First-principles data

When gaseous As(SiH3) (name: (silyl)arsenic) is calculated with ωB97X-D3(BJ), the arsenic–silicon distance is 2.339 Å.